DFT-r2SCAN run on Cu [Fm-3m], ordered alloy with Cr substituting for 1 of 16 Cu atoms, neutral Im-3m Cu15Cr cell finished: mean lattice parameter ⟨a⟩ (host-cell basis) = 3.599 Å, magnetic moment on the Cr atom = 3.22 μB
ωB97M-V//r2SCAN+rVV10 run on MnCl2(10-14) surface, reaction MnBr2* → Mn vacancy + MnBr2(g) at a top Mn atom (originally bonded to 5 Cl), cell area 1.58 nm² (remark: not checked against measurements) finished: etch product desorption energy = 3.08 eV
r2SCAN+rVV10//rev-vdW-DF2 run on reaction Ru(cymene)(chd)* → Ru(chd)* + cymene* on Ru(10-15) precovered with 5.9 CO per nm², 1.69 nm² cell, chd: 1,3-cyclohexadiene, cymene: p-cymene (remark: the same calculation in rev-vdW-DF2 missed its lab check on clean surfaces' barriers; the barrier may be too high, as the path starts above the reactants' lowest state; any barrier to entering the layer is left out; only an estimate, as no saddle converged) finished: transition-state energy relative to the gas-phase reactant = -3.76 eV
r2SCAN on HSE06 geometries run on theta-Al2O3 [C2/m], F on O's site next to Hf on Al's site, charge -1, spin 1/2, on the O site with 3 Al at a mean 1.83 Å and the Al site with 6 O at a mean 1.93 Å, about C1 symmetry, nucleus: Al with 5 O at 1.85 to 2.03 Å, 2.86 Å from the atom with the most spin (remark: the isotropic part lacks core polarization) finished: a_iso(²⁷Al) = 276 MHz, b(²⁷Al) = (A_∥ − A_iso)/2 = 15.2 MHz
DFT-r2SCAN run on amorphous In-Zn oxide (In:Zn = 5:1), O atom (bonded to 4 In at 2.09 to 2.26 Å), defect-free, quenched sample 5 (remark: such values missed their lab check; a learned potential made the glass; the sign means little, as η is near 1) finished: ¹⁷O quadrupolar coupling constant C_Q = -1.78 MHz, asymmetry parameter η of the electric field gradient tensor = 0.98
DFT-r2SCAN run on amorphous InGaZnO_x (In/Ga/Zn molar ratio 1/3/2), O atom (bonded to 2 Ga and 1 Zn; 2.81 Å from the defect) at an O vacancy holding two H (charge +2; as one H on metal and a hydroxyl; the missing O was bonded to 1 Ga and 3 Zn; nearest metals Zn at 1.8 Å, Zn at 1.9 Å, Ga at 2.2 Å, Zn at 2.9 Å and Ga at 3.3 Å) (remark: such values missed their lab check; a learned potential made the glass) finished: ¹⁷O quadrupolar coupling constant C_Q = 5.72 MHz, asymmetry parameter η of the electric field gradient tensor = 0.44
HSE06 on r2SCAN geometries run on amorphous InGaZnO_x (In/Ga/Zn molar ratio 2/1/3), Ga atom (bonded to 4 O at 1.81 to 1.88 Å), melt-quench model no. 5, without defects (remark: such values missed their lab check; a learned potential made the glass) finished: C_Q (e²qQ/h) of ⁷¹Ga = -19.2 MHz
r2SCAN+rVV10 run on a free-standing (101) film of 6 cation layers cut from tetragonal (P42/nmc) Hf0.5Zr0.5O2, indexed on a 3.6 × 3.6 × 5.2 Å cell, Hf and Zr in alternate planes, bare, doped with 2 Dy for Hf and 1 O vacancy per 45 Å² cell, dopants in the second cation layer (remark: not checked against measurements; the k-mesh can miss a band edge; 4f levels left out) finished: ionisation potential of the dopant-side surface = 6.03 eV, far-side ionization potential (IP) = 7.14 eV, electron affinity of the surface near the dopants = 1.99 eV, far-side electron affinity = 3.10 eV, calculated bandgap (counting any surface states) = 4.04 eV